When MgTe (Fm-3m) is calculated with HSE, the computed bandgap is 1.08 eV. Experiment gives MgTe (phase not stated) a band gap of 3.49 eV.
When CsCuHF5 (Ama2) is calculated with r²SCAN, the computed smallest direct band-gap energy Eg,dir is 1.91 eV.
We ran r²SCAN on SrCd4Ge3 (P4/mmm) and found that its formation energy from the elements is -0.19 eV per atom.
We ran r²SCAN on MgPd4Al2Si (P4/mmm) and found that its flat-surface solar absorptance is 29 %, its Q_LSP (−ε′/ε″) at 800 nm is 5.32, its reflectivity R(λ = 800 nm) is 92 %, its luminous transmittance in daylight (10 nm film) is 60 % and its difference in %R between polarizations (λ = 800 nm) is 5 points.
When AgMgAuO4 (Imma) (temperature: 300) is calculated with r²SCAN, the 4-phonon to total scattering rate ratio for heat-carrying modes (phonon BTE, r2SCAN, 300 K) is 12 % and the Λ50 at 300 K (phonon BTE, r2SCAN) is 49.3 nm.
We ran anisotropic Eliashberg theory in r2SCAN on NiAs-type lanthanum monoiodide and found that its superconducting transition temperature from anisotropic Eliashberg theory with the r2SCAN functional is 0.0 K.
When Na5LiB2P4 (P-1) is calculated with HSE, the computed smallest direct band-gap energy Eg,dir is 2.64 eV.
When 12R-PbI2 (R-3m) is calculated with r²SCAN, the me* is 0.39 m₀.